DFT results

Task: estimate the PBEsol ΔSCF on r2SCAN+rVV10 geometries result for a surface Zr atom (bonded to 6 O, and to O of the adsorbate; 1.6 Å below the adsorbate-free surface's top heavy atom) beside intact adsorbed CF3COOH on hydroxylated (-111) face of monoclinic-phase ZrO2 bearing 4.5 bridging OH groups per square nanometer (θ = 0.75 nm⁻²) (remark: its lab check passed, but had no case like this; its calibration, in a metal, may not carry over; at best metastable, as a reacted form is lower; a bond of the surface opens; less sure for a transition metal in a compound).
Answer: Zr 3d5/2 core ionization energy (relative to the vacuum level of the surface with no adsorbate, calibrated using one experimental peak) 185.99 eV